r2SCAN on r2SCAN+rVV10 geometries predicts that a surface Al atom (bonded to 3 O, and to F of the adsorbate; 0.2 Å above the adsorbate-free surface's top heavy atom) beside intact adsorbed octafluorocyclobutane on bare α-Al2O3 (0001) substrate (coverage 0.73 × 10¹⁴ cm⁻²) has a Bader charge on Al in the ground state of 2.47 e and a Bader charge on core-ionised Al, counting the hole's positive charge of 2.95 e. r2SCAN on r2SCAN+rVV10 geometries predicts that a surface Al atom (bonded to 6 Ni and 2 Al, and to N of the adsorbate; 0.3 Å above the adsorbate-free surface's top heavy atom) beside intact adsorbed NMe3 on clean NiAl(110) slab (coverage 1.08 × 10¹⁴ cm⁻²) has a Bader charge on Al in the ground state of 1.68 e and a Bader charge on core-ionised Al, counting the hole's positive charge of 0.27 e.